Calculated properties

[r2SCAN+rVV10] Si27C18O45H54 supercell representing low-k OSG (SiCOH) with 2 terminal methyls per 3 Si, reaction Si-CH3 + HCl → Si-Cl + CH4 of one molecule with one Si-CH3 bond, at one 1.84 Å bond picked as typical, with the attacked Si bonded to 3 O and 1 C, and the leaving C to 3 H and 1 Si at angles of 111°, 111° and 111° to the bond, in the product (remark: the glass is a bond-switching model): Si–Cl distance (attacked atom to the molecule's Cl) = 2.04 Å
[r2SCAN+rVV10] amorphous SiO2 with one OH group to six Si (modelled as Si36O75H6), reaction Si-OH + HCl → Si-Cl + H2O of one molecule with one Si-OH bond, at one 1.62 Å bond picked as typical, with the attacked Si bonded to 4 O, and the leaving O to 1 H and 1 Si at an angle of 115° to the bond, in the product (remark: the glass is a bond-switching model): Si–Cl distance (attacked atom to the molecule's Cl) = 2.03 Å